| Compound | Case | Functional | Remark | ΔE_B(In 1s, initial state) with respect to the pristine-film In average [eV] | Initial-state In 1s core-level binding energy shift relative to the same atom in the defect-free structure [eV] |
|---|---|---|---|---|---|
| a-InGaO (In:Ga = 1:5) | In atom (with a share of the trapped electrons; neighbours O at 2.07, 2.18, 2.23 and 2.50 Å; nearest metal Ga at 2.60 Å; 3.67 Å from the defect) at interstitial H (charge -1; as a hydroxyl; nearest metals Ga at 2.6 Å, In at 2.7 Å, Ga at 2.8 Å, Ga at 2.9 Å and Ga at 3.2 Å) | DFT-r2SCAN | not checked against measurements; a learned potential made the glass; metals trap two of the electrons, and in HSE06 such forms are almost never as stable as charge +1; includes a lasting rearrangement of the glass; without the cell's charged background, about 0.2 eV higher per unit of positive charge; with the core hole its sign may differ | 0.07 | 0.11 |
| a-In2O3 | In atom (neighbours O at 2.06, 2.08 and 2.14 Å; H at 1.82 Å; nearest metal In at 3.33 Å; 1.82 Å from the defect) at an O vacancy holding two H (charge 0; as two H on metals; the missing O was bonded to 3 In; nearest metals In at 2.2 Å, In at 2.3 Å, In at 2.4 Å, In at 3.2 Å and In at 3.2 Å) | DFT-r2SCAN | not checked against measurements; a learned potential made the glass; with the core hole its sign may differ | 0.40 | 0.54 |
| a-InZnO (In:Zn = 2:1) | In atom (bonded to 5 O; 3.77 Å from the defect) at an O vacancy holding two H (charge 0; as two H on metals; the missing O was bonded to 2 In and 2 Zn; nearest metals Zn at 2.1 Å, In at 2.3 Å, In at 2.5 Å, In at 3.0 Å and Zn at 3.3 Å) | DFT-r2SCAN | not checked against measurements; a learned potential made the glass; includes a lasting rearrangement of the glass; with the core hole its sign may differ | 0.30 | 0.17 |
| a-InGaZnO (In:Ga:Zn = 1:4:1) | In atom (neighbours O at 2.03, 2.12, 2.12, 2.25 and 2.31 Å; nearest metal Ga at 2.99 Å; 2.46 Å from the defect) at an O vacancy (charge +2; the missing O was bonded to 3 In and 1 Ga; nearest metals In at 2.4 Å, In at 2.5 Å, In at 2.5 Å, Ga at 2.5 Å and Ga at 3.2 Å) | DFT-r2SCAN | not checked against measurements; a learned potential made the glass; includes a lasting rearrangement of the glass; without the cell's charged background, about 0.2 eV higher per unit of positive charge; with the core hole its sign may differ | 0.19 | -0.24 |
| amorphous In-Zn oxide (In:Zn = 1:2) | In atom (bonded to 5 O; 2.79 Å from the defect) at an O vacancy (charge +2; the missing O was bonded to 2 In and 2 Zn; nearest metals Zn at 2.2 Å, Zn at 2.7 Å, In at 2.8 Å, In at 3.0 Å and Zn at 3.1 Å) | DFT-r2SCAN | not checked against measurements; a learned potential made the glass; without the cell's charged background, about 0.2 eV higher per unit of positive charge; with the core hole its sign may differ | 0.22 | 0.09 |
| a-InGaZnO (In:Ga:Zn = 10:1:1) | In atom (bonded to 5 O; 3.48 Å from the defect) at interstitial H (charge +1; as a hydroxyl; nearest metals In at 2.6 Å, In at 2.6 Å, Zn at 2.7 Å, In at 2.8 Å and In at 3.3 Å) | DFT-r2SCAN | not checked against measurements; a learned potential made the glass; without the cell's charged background, about 0.2 eV higher per unit of positive charge; with the core hole its sign may differ | 0.21 | -0.02 |
| amorphous In-Ga-Zn oxide (In:Ga:Zn = 5:1:3) | In atom (bonded to 5 O; to 6 O without the defect; 1.85 Å from the defect) at an O vacancy (charge 0; the missing O was bonded to 4 In; nearest metals In at 1.8 Å, In at 1.9 Å, In at 1.9 Å, In at 3.6 Å and In at 3.7 Å) | DFT-r2SCAN | not checked against measurements; a learned potential made the glass; with the core hole its sign may differ | 0.24 | 0.69 |
| a-InGaZnO (In:Ga:Zn = 5:1:6) | In atom (bonded to 5 O; 3.96 Å from the defect) at interstitial H (charge +1; as a hydroxyl; nearest metals Zn at 2.4 Å, Zn at 2.4 Å, In at 2.6 Å, Ga at 2.7 Å and In at 2.9 Å) | DFT-r2SCAN | not checked against measurements; a learned potential made the glass; without the cell's charged background, about 0.2 eV higher per unit of positive charge; with the core hole its sign may differ | -0.02 | 0.01 |
| a-InGaZnO (In:Ga:Zn = 3:2:1) | In atom (bonded to 5 O; 3.20 Å from the defect) at an O vacancy (charge 0; the missing O was bonded to 3 In and 1 Zn; nearest metals In at 1.9 Å, Zn at 1.9 Å, In at 2.1 Å, In at 3.2 Å and Zn at 3.5 Å) | DFT-r2SCAN | not checked against measurements; a learned potential made the glass; it may ionize in a larger cell; with the core hole its sign may differ | 0.71 | 0.31 |
| amorphous In-Ga oxide (In:Ga = 1:2) | In atom (bonded to 6 O; 3.19 Å from the defect) at interstitial H (charge +1; as a hydroxyl; nearest metals Ga at 2.5 Å, In at 2.9 Å, In at 2.9 Å, Ga at 3.0 Å and Ga at 3.2 Å) | DFT-r2SCAN | not checked against measurements; a learned potential made the glass; the structure isn't a minimum in HSE06; without the cell's charged background, about 0.2 eV higher per unit of positive charge; with the core hole its sign may differ | -0.51 | -0.02 |
| amorphous In-Ga-Zn oxide (In:Ga:Zn = 2:3:1) | In atom (with a share of the trapped electrons; neighbours O at 2.12, 2.19, 2.23 and 2.45 Å; nearest metal In at 2.75 Å; 2.91 Å from the defect) at interstitial H (charge -1; as a hydroxyl; nearest metals Ga at 2.5 Å, In at 2.7 Å, Ga at 2.9 Å, In at 2.9 Å and Ga at 3.1 Å) | DFT-r2SCAN | not checked against measurements; a learned potential made the glass; metals trap two of the electrons, and in HSE06 such forms are almost never as stable as charge +1; without the cell's charged background, about 0.2 eV higher per unit of positive charge; with the core hole its sign may differ | -0.03 | 0.01 |
| a-InGaO (In:Ga = 2:1) | In atom (bonded to 6 O; 2.89 Å from the defect) at interstitial H (charge -1; as a hydroxyl; nearest metals In at 2.4 Å, In at 2.5 Å, In at 2.5 Å, In at 2.9 Å and Ga at 3.2 Å) | DFT-r2SCAN | not checked against measurements; a learned potential made the glass; it may ionize in a larger cell; metals trap two of the electrons, and in HSE06 such forms are almost never as stable as charge +1; includes a lasting rearrangement of the glass; without the cell's charged background, about 0.2 eV higher per unit of positive charge; with the core hole its sign may differ | 0.39 | -0.18 |
| a-InZnO (In:Zn = 5:1) | In atom (bonded to 5 O; to 6 O without the defect; 2.65 Å from the defect) at an O vacancy (charge 0; the missing O was bonded to 3 In; nearest metals In at 1.5 Å, In at 1.9 Å, In at 2.7 Å, In at 2.8 Å and Zn at 2.9 Å) | DFT-r2SCAN | not checked against measurements; a learned potential made the glass; with the core hole its sign may differ | 0.20 | 0.75 |